compound  symmetry  functional  result
Mg3NbO5  P1  r2SCAN  calculated smallest direct band-gap energy Eg,dir 1.00 eV
spinel Al2MgS4  -  r2SCAN  formation energy -1.38 eV per atom
triclinic MnCr3KH12  P1, #1  r2SCAN  maximum local magnetic moment 3.40 μ_B; spontaneous magnetization 0.00 T; energy of the lowest non-ferromagnetic order relative to the ferromagnetic state -81 meV per magnetic atom
monoclinic FeLiP2O7  C2, #5  r²SCAN+U  K0 56 GPa